Formula	Symmetry	Case	Method	Remark	Result
the reaction Si2H6* → 2 SiH3* on Si-terminated C54-TiSi2(111) precovered with 4.4 CH3CH(CH3)O per nm²	-	1.36 nm² cell	harmonic transition-state theory on r2SCAN+rVV10//rev-vdW-DF2	the same calculation in rev-vdW-DF2 missed its lab check on clean surfaces' barriers; the layer has a lower arrangement that the search missed; the surface itself rearranges; counts from the reactant's rearranged layer; the top may be too high, as its layer is in a higher form than the reactant's; the search may have missed a lower arrangement of the layer; only an estimate, as no saddle converged	log10(s_r) at 300 °C, with s_r the reactive sticking coefficient without blocking by the layer -14.0
SiO2(101) surface (α-cristobalite) bearing 4.9 OH/nm² as single silanols	-	reaction O-VOCl2* + H2O → O-VOCl(OH)* + HCl (co-reactant's ligand exchange; following O-H* + VOCl3 → O-VOCl2* + HCl; the grafted V is bonded to one O of the surface), 1.63 nm² surface cell	transition-state theory on RPBE//r2SCAN+rVV10	r2SCAN+rVV10 missed its lab check on barriers; the products lie above the transition state	log10 r (r in s⁻¹ per free site), from the gas phase at 1 Torr and 100 °C -9.0; log10 r (r in s⁻¹ per free site), from the gas phase at 1 Torr and 200 °C -7.0; log10 r (r in s⁻¹ per free site), from the gas phase at 1 Torr and 300 °C -5.7; log10 r (r in s⁻¹ per free site), from the gas phase at 1 Torr and 400 °C -4.7; log10(k/s⁻¹) from the adsorbed state at 100 °C -1.8; log10(k/s⁻¹) from the adsorbed state at 200 °C 1.0
As1 Ga1	-	Pt at the Ga position, spin magnetic moments of 1 and 0 μB in charge states 0 and -1, respectively	DD-r2SCAN	the spin is unsure	ΔQ (0/-1) 3.66 amu^½ Å; largest atom displacement on changing charge state, 0/-1 0.16 Å
O1 Zn1	-	Ca at the Zn position, charge state 0, defect concentration 1×10²⁰ cm⁻³, orientational average	r2SCAN + T-matrix and Boltzmann transport	this method missed its lab check	κ_lat at 300 K with the defects modeled as pure mass disorder 46.1 W/(m K); κ_lat at 300 K with the defect modeled as a pure force-constant perturbation 36.2 W/(m K)
underdense amorphous InGaZnO4 of density 5.53 g/cm³	-	O atom (bonded to 2 In, 1 Ga and 1 Zn; 3.89 Å from the defect) at interstitial H (charge -1; as H on metal; nearest metals In at 1.9 Å, In at 2.0 Å, In at 3.6 Å, In at 3.7 Å and In at 3.7 Å)	HSE06 on r2SCAN geometries	such values missed their lab check; a learned potential made the glass; usually not the lowest form at this charge	¹⁷O NMR quadrupolar coupling parameter C_Q -2.36 MHz
gas-phase reaction Si(CH3)3(N(CH3)2) + HOSiH2OSiH2OH → Si(CH3)3(OSiH2OSiH2OH) + HN(CH3)2	-	second reactant: a molecular model of a pair of neighbouring silanols; surface modeled: silica	ωB97X-D3(BJ)	-	H-O Mayer bond order (longer reacting bond in the second reactant) 0.93
β-Si3N4(0001) with 6.0 NH2 and 6.0 NH per nm²	-	Si atom (in C2H6ClSi; bonded to 2 C and Cl, and to N of the surface) of the adsorbed product of the step N-H* + SiMe3Cl → N-SiMe2Cl* + CH4, coverage 0.67 per nm²	r2SCAN ΔSCF on r2SCAN+rVV10 geometries	its lab check passed, but had no case like this; the product may have lower forms	Si 2p3/2 XPS binding energy referred to the vacuum level of the surface before adsorption and calibrated to a single measured peak 105.49 eV; Si 2p3/2 binding energy shift relative to the substrate peak 0.82 eV; Si 2p3/2 BE shift from the substrate line (initial-state part only) 0.43 eV; final-state term of ΔE_B(Si 2p3/2) relative to the substrate peak 0.39 eV
reaction SiF(OSiH3)3 + NH3 → SiF(NH2)(OSiH3)2 + SiH3(OH) in aqueous solution	-	in pure water, 1 M undissociated molecules, continuum solvation only	DLPNO-CCSD(T)/CBS//B3LYP-D4 plus ωB97M-V/SMD solvation	checked against only a few measurements	reaction Gibbs energy Δ_rG at 25 °C 46.7 kJ mol⁻¹
clean W(110)	-	reaction [C2H3O2]* + MoCl5 → Cl* + [C2H3O2]MoCl4* at a full inhibitor layer of acetic acid (bound by AcOH → C2H3O2* + ½ H2; 7.4 per nm²), less one molecule per cell,, 1.48 nm² supercell	rev-vdW-DF2//r2SCAN+rVV10	not checked against measurements; from a constrained structure, not a true saddle; the true top may be higher	apparent activation energy relative to the separated reactants 1.51 eV
H-terminated Si(100)-(2×1) (one H per dimer atom)	-	etch step (*O)(*Si)(*SiH)SiF + HF(g) + H2O(g) → (*O)(*SiH)SiF2 + *SiH + H2O(g) (HF breaking the Si-Si back bond, with H2O as the proton's relay; O inserted in one of its back bonds), 1.18 nm² surface cell	HSE06-D3(BJ)//r2SCAN+rVV10	r2SCAN+rVV10 missed its lab check on barriers; a higher saddle may lie on the way; the saddle covers only a later part of the step	E_act (adsorbed reactants → TS) 1.05 eV; E_TS (relative to separated reactants) 0.23 eV
amorphous HfO2 with 6.7 OH per 100 Å² of surface	-	reaction C6H5S* + H2O → PhSH + OH* at a full inhibitor layer of benzenethiol (bound by PhSH + OH* → C6H5S* + H2O; 4.2 per nm²), at a gas pressure of 10 Pa, in a 1.19 nm² simulation cell	transition-state theory on optB88-vdW//r2SCAN+rVV10	r2SCAN+rVV10 missed its lab check on layers' densities and losses; a higher saddle may lie on the way; an unconfirmed saddle; one patch of a glass that a learned potential made; the loss may only thin the layer; the top comes before the co-reactant splits; with estimated vibrations	base-10 logarithm of the per-site net rate in s⁻¹ at 150 °C, assuming no competing reactions -1.3; base-10 logarithm of the per-site net rate in s⁻¹ at 250 °C, assuming no competing reactions -0.4; base-10 logarithm of the per-site net rate in s⁻¹ at 350 °C, assuming no competing reactions 0.2; base-10 logarithm of the per-site net rate in s⁻¹ at 450 °C, assuming no competing reactions 0.7
XeF2 adsorbed on bare θ-TaN(0001), ending in Ta	-	coverage 1.12 per nm², reacted: split into Xe (on Ta) and 2 × F (on Ta), 2 Xe-F bonds opened	r2SCAN+rVV10	the surface is metastable, as it has a lower form	nonlocal vdW term of the adsorption energy -0.33 eV
clean Ru(0001)	-	(cyclopentadienyl)tris(dimethylamido)hafnium adsorbed on a full inhibitor layer of hexafluoroacetylacetone (enol) (bound by Hhfac → C5HO2F6* + ½ H2; 2.5 per nm²), less one molecule per cell,, 1.57 nm² supercell	rev-vdW-DF2//r2SCAN+rVV10	not checked against measurements	adsorption energy for molecular (undissociated) adsorption, negative if favorable -2.12 eV
Pd3 Ti2	#63	r2SCAN-relaxed structure, c < b < a	HSE06 + Boltzmann transport with a constant relaxation time	the same calculation in r2SCAN missed its lab check on Hall coefficients for a constant mean free path; the mean Hall coefficient's sign depends on the scattering that is assumed	ordinary Hall coefficient for B ∥ a and ω_cτ ≪ 1 at 295 K (R_H < 0 for electrons) 1.74 ×10⁻¹⁰ m³/C; ordinary Hall coefficient R_0 at 295 K in a weak field parallel to b (negative for electron-like carriers) -1.39 ×10⁻¹⁰ m³/C; low-field ordinary R_H (295 K, H ∥ c) -4.27 ×10⁻¹⁰ m³/C; ordinary Hall effect (OHE) coefficient averaged over orientations at 295 K (weak field, negative for electrons) -1.31 ×10⁻¹⁰ m³/C
N in place of one Ir atom in the top plane of the Ir(100) surface	-	N relaxes off the site	BEEF-vdW on rescaled rev-vdW-DF2 geometries	the same calculation in rev-vdW-DF2 missed its lab check on pure metals; the real surface reconstructs, unlike this one	E_form(N_Ir) with respect to NH3(g) − 3/2 H2(g) and solid Ir 1.24 eV; segregation energy relative to the equivalent site 3.8 Å below the surface (negative if this site is favored) -3.50 eV
shorted metal-ferroelectric-metal structure of Pca2_1 ZrO2(111) with Ti(0001) as top and bottom electrodes	-	6 cation planes thick, hcp Ti strained to fit the film, single domain, polarization counted from cubic fluorite	RPBE on r2SCAN+rVV10 geometries	the same calculation in HSE06 missed its lab check; the electrode is strained by up to 7.4%; an electrode reconstructed; an interface reacted	Φ_n (P pointing away from the interface) 0.80 eV; electron Schottky barrier height with polarization pointing toward the interface 0.88 eV; hole Schottky barrier height with polarization pointing away from the interface 3.11 eV; hole barrier height for polarization directed toward the interface 3.03 eV
Pt_Ru defect 2.1 Å beneath the Al/Ru-terminated (110) surface of RuAl	-	-	rev-vdW-DF2	this method missed its lab check on pure metals	substitutional energy of Pt at the Ru site (μ_Pt and μ_Ru from the pure solids) -1.29 eV; segregation energy relative to the equivalent site 4.2 Å below the surface (negative if this site is favored) 0.04 eV
amorphous In-Ga-Zn oxide (In:Ga:Zn = 1:3:2)	-	O atom (bonded to 2 Ga and 1 Zn; 3.53 Å from the defect) at interstitial H (charge -1; as a hydroxyl; nearest metals Zn at 2.4 Å, In at 2.7 Å, In at 2.8 Å, Ga at 2.8 Å and Ga at 3.0 Å)	LAK on r2SCAN geometries	such values missed their lab check; a learned potential made the glass; it may ionize in a larger cell; metals trap two of the electrons, and in HSE06 such forms are almost never as stable as charge +1; the sign means little, as η is near 1	¹⁷O NMR quadrupolar coupling parameter C_Q 4.08 MHz
bare TiN(100)	-	ordered monolayer of the alkyne C6H10 (R-C≡CH → RCC* + ½ H2, R = butyl)	rev-vdW-DF2	this kind of calculation missed its lab check	energetically most favorable coverage on a per-molecule basis (out of 3.2, 3.74 and 4.48) 3.20 molecules/nm²
N on O's site in amorphous In-Ga oxide (In:Ga = 2:1)	-	at an O site originally bonded to Ga at 1.87 Å, Ga at 1.89 Å, In at 2.41 Å, In at 2.47 Å	DD-PBE0	a learned potential made the glass; not checked against measurements, and a related check on crystals missed; a single hole may be bound too weakly; one site in one model; a lower form of another sort isn't counted	donor ionization energy (+1/0) 1.41 eV; transition level ε(0/−1) measured down from the CBM 1.88 eV; transition level ε(+1/0) measured from the VBM 1.76 eV; acceptor ionization energy (0/−1) 1.29 eV
bare anatase TiO2(101)	-	-	r2SCAN+rVV10	a thin slab's edges, which may be those of its other face	valence band edge position vs. vacuum -7.74 eV; vacuum-aligned conduction band minimum -5.00 eV
near-interface N dangling bond back-bonded to three Ga atoms in Al2O3/GaN(0001)	-	1.1 Å into the GaN from interface 2, the N face, (000-1), of GaN against Al2O3, total charge 0, reaction: among the atoms of N• + H2, a step that breaks N-H and forms N-H	r2SCAN+rVV10	one path at one site in one model; a more direct path may be much lower; not checked against measurements	activation barrier in the forward direction 0.54 eV; energy of the transition state relative to the final state 0.54 eV
Sb-doped 4H-SiC (P6₃mc, 1.3×10²¹ cm⁻³, 2.78% of Si sites substituted)	-	ordered neutral k-site dopants, 4 C neighbors, undoped-host lattice (r2SCAN), site sym. 3m, w/o SOC	LAK on r2SCAN geometries	not checked against measurements	calculated undoped host band gap 3.008 eV
wurtzite GaN with Lu on 8.33% of the cation sites	-	(0001) film at +2% biaxial strain, one quasi-random Ga44Lu4N48 cell	LDA	not checked against measurements	kt² 5.9 %
the reaction Ir(acac)3* → Ir(CH3C(O)CHC(CH2)O)(acac)2* + H* on Al/Ir-terminated IrAl(110)	-	acac: acetylacetonate	optB88-vdW//rev-vdW-DF2	the same calculation in rev-vdW-DF2 missed its lab check	E_a from the adsorbed reactant 0.68 eV; transition-state level on the energy profile, with the gas-phase reactant as zero -0.78 eV
YF3(010)	-	reaction Y(NMe2)2* + F* + HNMe2(g) → Y(NMe2)3* + HF(g) at a top Y atom (originally bonded to 8 F), 1.66 nm² cell	ωB97M-V//r2SCAN+rVV10	not checked against measurements; a state may be metastable	energy change on ligand uptake 3.45 eV
t-ZrO2	-	Pd at the Zr position	DD-RSH-CAM	less sure for a partly filled d or f shell; a charge may not be stable	acceptor ionization energy (0/−1) 2.86 eV; transition level ε(0/−1) measured down from the CBM 3.81 eV; transition level ε(−1/−2) measured from the VBM 2.94 eV; transition level ε(−1/−2) measured down from the CBM 3.73 eV
regular Al-O bond near the interface of amorphous Al2O3 on β-Ga2O3(-201)	-	1.7 Å into the amorphous Al2O3 from interface 1, total charge 0, reaction: among the atoms of Al-O + H2, a step that breaks Al-O and forms Al-H	RPBE	one path at one site in one model; a more direct path may be much lower; an end point may not be fully relaxed; not checked against measurements	energy of the transition state relative to the final state 0.30 eV
Ca3Zr2O7 (Ruddlesden-Popper)	-	stress-free, space group Cmc21, the ideal Ruddlesden-Popper cell's axes a ≤ b, single domain at 0 K and fixed strain	LDA	not checked against measurements	static ε_r (E ∥ a) 24.5; static permittivity in the b direction 24.5; static dielectric tensor component ε_cc 21.5
one Ni atom on substrate-free graphene with a V_6 hole (one C6 ring removed) and one H attached to each of its 6 rim atoms	-	-	rev-vdW-DF2 on r2SCAN+rVV10 geometries	the same calculation in r2SCAN+rVV10 missed its lab check	E_ads at the most favorable site, referenced to the isolated atom, positive for binding 1.79 eV; transition-state energy for penetration relative to the free atom -0.92 eV; energy at the most stable site relative to an adatom on the pristine sheet -0.28 eV; energy of the penetration transition state referenced to the adatom on the pristine sheet 0.59 eV
aqueous Si–O hydrolysis (cluster: Si(OH)2F-OSi(OH)3, model for: SiO2, reagent: H2O, assisting species: NH3)	-	3 additional explicit water molecules, 1 M etchant, associative mechanism	ωB97M-V/SMD//B3LYP-D4	this method missed its lab check	electronic energy of the post-reactive complex measured from the reactants at infinite separation -63.6 kJ mol⁻¹
polar orthorhombic (Pca21) Hf0.5Zr0.5O2 with Gd on 6.25% of the cation sites and compensating vacancies on 1.56% of the O sites	-	(111) film at 0% biaxial strain, one quasi-random Hf15Zr15Gd2O63 cell, uniform polarization reversal through the tetragonal structure	LDA	not checked against measurements	ferroelectric switching barrier 44.7 meV per formula unit; E_reversed − E_initial (dopants fixed in place) 19.6 meV per formula unit; P_sp (half the switching charge along c) 51.1 μC/cm²